First-principles data

ramsdellite manganese(IV) oxide (space group Pnma, orthorhombic) was studied in r2SCAN meta-GGA, where its formation enthalpy equals -2.0 eV per atom. When it is measured, the formation enthalpy is -520.1 kJ/mol (orthorhombic, 298 K).

TaTcTe₄ (space group Pmma, orthorhombic) was studied in r2SCAN+rVV10, where its atomic volume equals 26 Å³ per atom.

Within r2SCAN meta-GGA, CrB₃Se₆ (space group P6₃/m, hexagonal) is found to have a largest site-resolved magnetic moment of 2.99 μ_B, a saturation magnetic polarisation Js of 0.15 T and an energy advantage of parallel spin alignment over the best alternative arrangement of 1 meV per magnetic atom.

Within r2SCAN meta-GGA, RbK₅O₃ (space group I-4m2, tetragonal) is found to have a mass density of 2.71 g/cm3, an energy relative to the most stable decomposition products of 35 meV atom⁻¹ and an atomization energy per atom of 2.62 eV per atom.

Within a learned potential, on a structure that the potential relaxed and DFT didn't, Ga₂Ge₃Sb₂O₁₂ (space group R-3, rhombohedral) is found to have a volume after relaxation with a machine-learning interatomic potential instead of DFT of 11.83 Å³ per atom, a MLIP formation energy (MLIP-relaxed structure, no DFT relaxation) of -1.861 eV per atom and an energy relative to competing phases from a machine-learning potential, on a geometry optimized with the potential but not with DFT of 79 meV atom⁻¹.

Within DD-r2SCANH, KBO₂ (potassium metaborate) (space group I-42d, tetragonal) is found to have an excess of the smallest direct bandgap over the fundamental bandgap at the DD-r2SCANH level of 0.00 eV.

Within r2SCAN+rVV10, PbBiO₂I (lead bismuth oxyiodide) (space group Cmcm, orthorhombic) is found to have a mass density of 8.59 g/cm3, an energy relative to the most stable decomposition products of -64 meV atom⁻¹ and an atomization energy per atom of 3.83 eV per atom.

CoOsTaO₆ (space group P4₂nm, tetragonal) was studied in r2SCAN meta-GGA, where its mass density equals 8.82 g/cm3 and its atomization energy per atom equals 6.11 eV per atom.

Within r2SCAN+rVV10, LiBS₂ (lithium metathioborate) (space group I-42d, tetragonal) is found to have a total magnetic moment per atom of 0.0 Bohr magnetons per atom.

Within GW (G0W0 from r2SCAN), LiCaH₃ (space group R-3c, rhombohedral) is found to have a computed bandgap of 4.6 eV.

Co₂ZrIn (space group Fm-3m, cubic) (double counting: fixed, kelvin: 600) was studied in PBEsol+DMFT at 600 K with a fixed double counting, paramagnetic, where its DMFT bandgap Eg in the PM phase equals 0.0 eV, its m*/m_band (DMFT) equals 2.1, its Sommerfeld coefficient γ per formula unit from DMFT equals 34.9 mJ/(mol K²), its largest PM-state long-lived site magnetic moment along one axis calculated with DMFT equals 0.5 μ_B and its maximum DMFT instantaneous local moment √⟨m_z²⟩ equals 1.49 μ_B.

Within r2SCAN meta-GGA, Li₅Sn (space group P6/mmm, hexagonal) is found to have a total magnetic moment per atom of 0.0 Bohr magnetons per atom.

Within PBEsol, harmonic, ThPtGe (space group P6₃mc, hexagonal) is found to have a softest optical mode frequency at q = 0 in GGA-PBEsol (negative if unstable) of 74 cm⁻¹, a highest Γ-point phonon frequency without LO-TO splitting (PBEsol) of 217 cm⁻¹, a PBEsol-calculated frequency of the lowest-lying cell-doubling phonon (negative for an unstable mode) of 38 cm⁻¹, a PBEsol minimum phonon frequency ω_min (negative if imaginary, otherwise set to 0) of 0 cm⁻¹, a highest phonon frequency calculated with PBEsol of 237 cm⁻¹ and a mean vibrational frequency calculated with the PBEsol functional of 118 cm⁻¹.

CaZnS2 (space group P63mc) was studied in r2SCAN meta-GGA, where its mass density equals 3.20 g/cm3, its energy relative to the most stable decomposition products equals 167 meV atom⁻¹ and its atomization energy per atom equals 3.92 eV per atom.

BiCoO₃ (bismuth cobaltate) (space group Cc, monoclinic) was studied in r2SCAN+U, where its saturation magnetic polarisation Js equals 0.00 T and its energy advantage of parallel spin alignment over the best alternative arrangement equals -86 meV per magnetic atom.

Within r2SCAN meta-GGA, Sc₃Al₂N₄ (space group R-3m, rhombohedral) is found to have a computed bandgap of 0.0 eV.